Simulation summary

compound	symmetry	method	calculated smallest direct band-gap energy Eg,dir [eV]
half-Heusler TiRhBi	-	hybrid DFT (HSE06)	2.06
WTeSe	No. 186	hybrid DFT (HSE06)	1.70
CsYSe2	P63/mmc	hybrid DFT (HSE06)	3.52
KTaB2O6	No. 8	DFT (r2SCAN)	4.61